Within DFT-PBEsol, antifluorite rubidium telluride [No. 225] is found to have a cell volume per atom of 49.9 A^3/atom.